Simulation summary

Calculations on an Au-on-Al substitution in w-AlN (charge +2, spin 1, about C3v symmetry, nucleus: Al with 4 N at 1.86 to 1.92 Å, 1.92 Å from the atom with the most spin, mean of 3 alike) with HSE06 (remark: the sign means little, as η is near 1) yield an aluminum-27 nuclear quadrupole coupling eQV_zz/h of 7.24 MHz and an asymmetry parameter η of 0.93. Calculations on an Y–C defect pair (Y_{Al}–C_{Al}) in α-Al2O3 (charge -1, atom: Y with 7 O at 1.97 to 2.88 Å, part of the defect) with PBEsol ΔSCF on r2SCAN geometries (remark: such values missed their lab check, which had only other elements) yield an Y 3d BE shift referenced to the yttrium-on-aluminum defect with charge 0 of -0.55 eV. Calculations on 6-layer WS2 stacked as AbA BcB CaC AbA CaC BcB (anion sites upper case, cation sites lower case) (site order: bottom to top, uppercase = anion) with r2SCAN+rVV10 (remark: not checked against measurements) yield a VBM at Γ relative to the vacuum level above of -5.238 eV, a share of the VBM partial charge density in layer 1 from the bottom of 1 %, a share of the VBM partial charge density in layer 2 from the bottom of 8 %, a share of the VBM partial charge density in layer 3 from the bottom of 27 %, a share of the VBM partial charge density in layer 4 from the bottom of 40 % and a share of the VBM partial charge density in layer 5 from the bottom of 21 %. With r2SCAN ΔSCF on r2SCAN+rVV10 geometries, we obtain for a C atom (in CH3AlCl; bonded to 3 H and Al) of reacted AlMe2Cl (split into CH3AlCl (on O) and C2H6 (with CH3 from the slab, with no bond to the surface)) on α-cristobalite SiO2(101) with 4.9 OCH3 per nm² (coverage 0.61 per nm²) (remark: not checked against measurements; other products may be lower) a C 1s BE shift from the vapor-phase Me2AlCl value for C with bonds to 3 H and Al of -1.92 eV, an initial-state component of the C 1s core-level binding energy shift, referenced to C bonded to 3 H and Al in isolated gas-phase AlMe2Cl of -1.22 eV and a ΔBE_final(C 1s) vs. gas-phase AlMe2Cl, C with 3 H and Al neighbours of -0.70 eV. With transition-state theory on HSE06-D3(BJ)//r2SCAN+rVV10, we obtain for the etch step Br2(g) → Br (held as an anion, near the surface but with no covalent bond to it) + Br (on a further Ge and a further Ge), with the surface's Ge-Ge parted (the first reaction of Br2 near the Ge-Ge back bond of (*Ge)2GeBr2; once the site has reacted with 1 HBr) on Ge(100)(2×1) with two H atoms per dimer (one on each Ge) (1.28 nm² slab model) (remark: r2SCAN+rVV10 missed its lab check on barriers; another bond may react more easily) a log10 of the elementary-step rate per free surface site in s⁻¹ from the gas at p = 1 Torr and T = 25 °C of 0.9, a log10 of the elementary-step rate per free surface site in s⁻¹ from the gas at p = 1 Torr and T = 250 °C of 1.3, a log10 of the elementary-step rate per free surface site in s⁻¹ from the gas at p = 1 Torr and T = 600 °C of 1.7, a base-10 logarithm of the first-order rate constant in s⁻¹ for reaction of the adsorbed reactant at 25 °C of 3.0, a base-10 logarithm of the first-order rate constant in s⁻¹ for reaction of the adsorbed reactant at 250 °C of 6.9 and a base-10 logarithm of the first-order rate constant in s⁻¹ for reaction of the adsorbed reactant at 600 °C of 9.0. Calculations on an ordered monolayer of the carboxylic acid C7HF5O2 (R-COOH → RCOO* + ½ H2, R = pentafluorophenyl) on bare Ag(111) (2.78 molecules per nm², 1 per cell) with rev-vdW-DF2 (remark: not checked against measurements) yield a monolayer formation energy per molecule from the uncoated substrate and the vapor (negative values favorable) of -0.60 eV, a SAM formation energy per area vs the unfunctionalized surface and gas-phase precursor (favorable when negative) of -1.7 eV/nm² and a substrate work function before coating of 4.77 eV. With r²SCAN, we obtain for Ge on C's site next to interstitial C in C [Fd-3m] (charge -2, Cs symmetry, further mode above the host's phonon bands: the 3rd highest of 3 calculated, largest on a C with 4 C as neighbours) (remark: the defect has a further local mode, which wasn't calculated) a harm. freq. of 1403 1/cm. With r2SCAN+rVV10, we obtain for a Cl atom (in ClF; bonded to F, and to Pt of the surface) of reacted ClF3 (split into ClF (on Pt) and 2 × F (on Pt)) on bare Pt(111) surface (θ = 0.94 nm⁻²) (remark: other products may be lower) a d_Cl-F of 1.69 Å, a Cl–Pt(surf) bond length of 2.33 Å and a perpendicular height above the outermost heavy atom of the adsorbate-free substrate of 2.4 Å. With LAK with a full core hole on r2SCAN geometries, we obtain for an O atom (neighbours Ga at 1.90 Å (which has 4 O), Ga at 1.94 Å (4 O), Ga at 2.03 Å (6 O), In at 2.38 Å (6 O); 3.9 Å from the defect) at an O vacancy (charge +2; the missing O was bonded to 3 Ga; nearest metals Ga at 2.2 Å, Ga at 2.2 Å, Ga at 2.8 Å, Ga at 2.9 Å and Ga at 3.5 Å) in amorphous In-Ga oxide (In:Ga = 1:1) (remark: such values missed their lab check; a learned potential made the glass) an E_onset(with defect) − E_onset(without defect) for the same atom's O K-edge absorption of 0.33 eV and a centre-of-gravity shift of the O K-edge absorption spectrum with respect to the same atom in the defect-free cell of -0.26 eV. With r2SCAN+rVV10, we obtain for Zn/β-Si3N4(0001) (single adatom, clean surface) (before reaction with the surface) (remark: this method missed its lab check; the intact adatom is only metastable; the surface is metastable, as it has a lower form) a binding energy relative to the free atom (positive = bound) of 1.89 eV. Calculations on the gas-phase abstraction W((CH3)3CN)2(N(CH3)2)2 + CH3 → W(CH3C(CH2)(CH3)N)((CH3)3CN)(N(CH3)2)2 + CH4 with ωB97X-D3(BJ) yield a Hirshfeld atomic charge of tungsten in product 1 of 0.65 e, a length of the newly formed C–H bond in the second product of 1.10 Å, a Mayer bond order (MBO) of the newly formed C–H bond in the second product of 1.00 and a Hirshfeld atomic charge of C in the second reaction product of -0.17 e. Calculations on wurtzite Al0.67Sc0.33N doped with 16.7% Y on the cation sites (uniform switching path through layered-hexagonal, (0001) film, ε_biax = -1%, one quasirandom Al24Sc16Y8N48 cell) with r2SCAN+rVV10 (remark: not checked against measurements) yield a switching barrier Eb of 224.8 meV per formula unit and a ΔE(reversed − initial), same dopant site occupancy of -0.9 meV per formula unit. Calculations on a regular Hf atom (as a self-trapping site) near the interface of HfO2/SiO2 on Si(110) (0.5 Å into the amorphous SiO2 from interface 3, the second interface of SiO2 with HfO2, at a site bonded to 5 O) with HSE06 (remark: one site in one model; shallow levels aren't counted) yield a thermodynamically stable charge state across the entire band gap of Si of 0.00 e. With r2SCAN+rVV10, we obtain for the short-circuited RuO2(100)/Pca2_1-Hf0.5Zr0.5O2(001)/RuO2(100) heterostructure with each electrode terminated by its O plane (10 cation planes thick, ordered alloy, rutile RuO2 strained to fit the film, abrupt single-domain model, polarization counted from cubic fluorite, planes counted from the interface that the polarization points away from) (remark: not checked against measurements) an out-of-plane polar cation–anion displacement δz in cation plane 8 of 0.22 Å and an out-of-plane polar cation–anion displacement δz in cation plane 9 of 0.21 Å. Calculations on gaseous MoCl4(NH2) (name: amidotetrachloromolybdenum) with G0W0@ωB97X-D3(BJ)//ωB97X-D3(BJ) (remark: not checked against measurements) yield a binding energy of occupied level 1 counted down from the HOMO, degenerate levels counted once of 9.4 eV, a binding energy of occupied level 2 counted down from the HOMO, degenerate levels counted once of 10.9 eV, a binding energy of occupied level 3 counted down from the HOMO, degenerate levels counted once of 11.0 eV, a binding energy of occupied level 4 counted down from the HOMO, degenerate levels counted once of 11.3 eV, a binding energy of occupied level 5 counted down from the HOMO, degenerate levels counted once of 11.7 eV and a binding energy of occupied level 6 counted down from the HOMO, degenerate levels counted once of 11.7 eV. With r2SCAN+rVV10, we obtain for polar orthorhombic (Pca21) HfO2 with Ce on 6.25% of the cation sites ((001) film at +1% biaxial strain, one quasi-random Hf30Ce2O64 cell, uniform polarization reversal with the polar and spacer layers swapping roles) (remark: not checked against measurements) a ΔE(reversed − initial), same dopant site occupancy of 0.0 meV per formula unit and a ferroelectric polarization Ps along c, half of the total reversal 2P_s of 48.3 μC/cm2.